{"formula": "RuH2(PF3)4 adsorbed on the Al-terminated (100) face of RuAl after preadsorption of 4.3 C2H5 species per nm²", "case": "in-plane cell area 1.61 nm²", "xc": "rev-vdW-DF2", "remark": "an adsorbed state may be short-lived; only a state on top of the layer, and a chemisorbed one may have been missed", "sum of net atomic Bader charges over the adsorbate [e]": -0.04, "work function change upon adsorption, ΔΦ [eV]": 0.04, "maximum harmonic vibrational wavenumber of the adsorbate [1/cm]": 1924}
{"formula": "OH-terminated amorphous InGaZnO4 (6.9 OH nm⁻²)", "case": "Sn atom (in C4H12N2Sn; bonded to 2 N, and to 2 O of the surface) of the adsorbed product of the step O-H* + O-Sn(NMe2)3* → (O)2Sn(NMe2)2* + HNMe2 (earlier: Sn(NMe2)4 binds at O-H and loses NMe2 as HNMe2), 0.86 nm⁻² coverage", "xc": "r2SCAN+rVV10", "remark": "one small patch, and a learned potential made the glass; the surface is metastable, as it has a lower form; the product may have lower forms", "d_min(Sn–N) [Å]": 2.02, "longest Sn–N bond length [Å]": 2.03, "min. Sn-O bond length (to surface) [Å]": 2.01, "Sn-O bond length to surface (max) [Å]": 2.05, "height above the topmost non-hydrogen atom of the adsorbate-free surface [Å]": 1.1}